An H atom (neighbours Ga at 1.69 Å (which has 4 O), Ga at 1.85 Å (4 O); nearest O at 2.60 and 2.79 Å) at an O vacancy holding two H (charge +2; as one H on metal and a hydroxyl; the missing O was bonded to 2 Ga and 1 Zn; nearest metals Ga at 1.9 Å, Ga at 1.9 Å, Zn at 2.6 Å, In at 3.6 Å and Ga at 3.8 Å) in low-density a-InGaZnO4 model with ρ = 5.24 g·cm⁻³ was studied in LAK on r2SCAN geometries (remark: such values missed their lab check, which had only other elements; a learned potential made the glass), where its quadrupole coupling C_Q of ²H equals 0.075 MHz and its field-gradient asymmetry η equals 0.10.